Simulation summary

compound, symmetry, case, measured, theory, calculated energy band gap [eV]
LaIrAl3, I4mm, "(100) surface, 10.7 Å film", -, BLYP, 0.00
Al3GaBAs5, Imm2, -, -, HSE06 hybrid DFT, 1.54
CaAg2S2, P-3m1, "(10-11) surface, 9.5 Å film", -, HSE06 hybrid DFT, 2.12
Ga2Te3Se2, C2/m, -, -, HSE06+D3(BJ), 1.05
Ga4SiO8, C2/m, -, -, r²SCAN+D3(BJ), 3.41
Sn4CuPd2, C2/m, -, -, HSE06 hybrid DFT, 0.00
TiNa2TeO6 (11-20), R-3, 5.4 Å film, -, HISS, 5.03
Ba2Pd6SiAs, R-3m, "(10-10) surface, 7.7 Å film", -, HSE06 hybrid DFT, 0.24
Au8Rh (001), I4/mmm, 6.1 Å film, -, HSE06 hybrid DFT, 0.00
double perovskite NbAlCa2O6, -, -, -, r2SCAN meta-GGA, 4.03
Zn2CdTe3 (100), Cmc21, 19.7 Å film, -, DFT-LDA, 1.24
IrMoZrHf (110), F-43m, 6.9 Å film, -, HSEsol+SOC, 0.00
Cu3CaSiGe3O12, R-3, -, -, HSE06 hybrid DFT, 4.19
GdBaO3 (10-10), R-3c, 7.1 Å film, -, HSE12s, 1.76
Au6SrGe (10-10), R-3m, 9.9 Å film, -, HISS, 0.00
Cu7Co5, Cmmm, -, -, HSE06 hybrid DFT, 0.00
cubic rubidium hexaiodopalladate(IV), -, "(111)-oriented surface, 6.4 Å film", -, HSE06 hybrid DFT, 1.16
Pt2HfScLa, F222, -, -, MS-B86bl, 0.00
Mo10W (100), C2/m, 4.8 Å film, -, r2SCAN meta-GGA, 0.00
Sn2InNi8 (001), Immm, 5.5 Å film, -, HSE06 hybrid DFT, 0.00
ZrHfSSe3, Cm, -, -, r²SCAN+D3(BJ), 0.83
NaCoCaBaN, Imma, -, -, DFT (PBEsol), 0.00
Al3CuRu2 (100), Pmma, 10.4 Å film, -, MS1, 0.00
ditantalum silicide, I4/mcm, -, "band gap = 0 eV (metallic, no gap)", HSE06 hybrid DFT, 0.00